Simulation summary

Calculations on the reaction Al-O + H2 → Al-H + H-O of one molecule with one Al-O bond in amorphous LaAlO3 (at one 1.81 Å bond picked as typical, with the attacked Al bonded to 5 O, and the leaving O to 2 Al and 1 La at angles of 114° and 125° to the bond, in the product) with r²SCAN+rVV10 (remark: a learned potential made the glass; other bonds change too; the attacked bond doesn't fully break) yield a Bader charge of the attacked Al of 2.50 e, a Bader charge of the leaving O of -1.55 e, a Bader charge of the molecule's attacking H of -0.69 e and a Bader charge of the transferred H of 0.63 e.